Q: What does DFT (PBEsol) give for Cs2Ba2AsSb (P4mm) (2 GPa) (remark: doubtful)?
A: The static dielectric constant κ is 14.4.

Task: estimate the HSE06 hybrid DFT result for AgIn3As2S2 (P-4m2) (remark: without LO-TO splitting).
Answer: maximum zone-center phonon frequency (no LO-TO splitting) 292 cm⁻¹

Q: What does PET-MAD-S 1.6+D3(BJ) (machine-learned potential) give for CaZnP (C2/m) (+3% uniaxial strain along [010], other dimensions held)?
A: The lowest q = 0 optical phonon frequency ν_opt (minus sign if imaginary) is 109.6 cm⁻¹.

Q: What does HSE12+SOC give for In2Al2PAs3 (P3m1)?
A: The theoretical Eg is 1.38 eV.

Task: estimate the PBEsol+SOC result for Sn2Si2Ge (R3m) (-2.4% uniaxial strain along [0001]).
Answer: DOS near EF (about ±0.2 eV) 0.053 states/eV per atom

Task: estimate the WC result for AgCuGa2Te3S (Cm) (remark: doubtful: it includes the strain energy of another functional's geometry).
Answer: formation energy per atom -0.28 eV atom⁻¹

When Na2MgCl4 (Pbam) is measured, the refractive index is 1.6 (at 589 nm, greatest principal value).
Task: estimate the r2SCAN meta-GGA result for Na2MgCl4 (Cmmm).
Answer: mean clamped-ion dielectric constant 2.390 and polarization-averaged long-wavelength refractive index 1.546

Task: estimate the HSE06 hybrid DFT result for Sr3SbBr3 (Pm-3m).
Answer: theoretical Eg 2.30 eV

Task: estimate the DFT (PBEsol) result for Ga7NAs6 (R3).
Answer: formation energy per atom -0.28 eV atom⁻¹

Q: What does HSE06 hybrid DFT give for Rh2GaSi2 (C2/m)?
A: The DOS near EF (about ±0.4 eV) is 0.197 states/eV per atom.

Q: What does DFT (PBEsol) give for Ru2Pd4NiPtGe4 (I-42m)?
A: The atomic volume is 14.8 Å³/atom.

Task: estimate the MACE-MPA-0 (machine-learned potential) result for KRbAg2O4 (Amm2).
Answer: incompressibility 31 GPa

Experiment gives C (Fd-3m) a band gap of 5.47 eV (diamond, 300 K).
Task: estimate the MS0 result for carbon (C) (Fd-3m).
Answer: theoretical Eg 5.07 eV

Q: What does PET-OMAD-S (machine-learned potential) give for Zn2HgSbI3 (Pm)?
A: The VRH shear modulus G is 6.14 GPa, the Young's modulus (Voigt–Reuss–Hill average) is 16.23 GPa, the Poisson's ratio (Voigt–Reuss–Hill average) is 0.321, the longitudinal sound velocity vl (polycrystalline) is 2.081 km s⁻¹, the shear sound speed (polycrystalline) is 1.068 km s⁻¹ and the elastic Debye temperature θD is 107.1 K.

Q: What does HLE16 give for Be2Zn2Te3Se (C2) (remark: doubtful)?
A: The average electron effective mass is 0.34 m_e.

Q: What does HSE06 hybrid DFT give for phenacite-type germanium(IV) nitride ((10-10) in-plane biaxial strain of -3%)?
A: The theoretical lowest direct bandgap is 3.912 eV.

Q: What does r2SCAN meta-GGA give for SrB2Se4 (Cccm)?
A: The atomic volume is 22.8 Å³/atom.

Task: estimate the DFT-LDA result for LaRuAsO (P4/nmm).
Answer: DOS near EF (about ±0.2 eV) 0.267 states/eV per atom

Task: estimate the r2SCAN meta-GGA result for TiRuIrGa (F-43m).
Answer: incompressibility 249 GPa

Q: What does HSE06 hybrid DFT give for InGa2AlN2As2 (Pm) (6 GPa)?
A: The theoretical Eg is 0.00 eV.

Q: What does PET-OMat-S (machine-learned potential) give for SrGa3Al4 (P4/mmm) (remark: without LO-TO splitting)?
A: The maximum zone-center phonon frequency (no LO-TO splitting) is 304 cm⁻¹.

Q: What does HSE06 hybrid DFT give for NaAgF6 (R-3) (uniaxial strain ε = +1% along [1-100])?
A: The theoretical Eg is 3.61 eV.

Q: What does HSE06 hybrid DFT give for W3V (Cmcm)?
A: The DOS near EF (about ±0.2 eV) is 0.318 states/eV per atom.

Q: What does HSE06 hybrid DFT give for KB3S5 (P1) (+2.4% [010] uniaxial strain, lateral dimensions fixed) (remark: without LO-TO splitting)?
A: The maximum zone-center phonon frequency (no LO-TO splitting) is 982 cm⁻¹.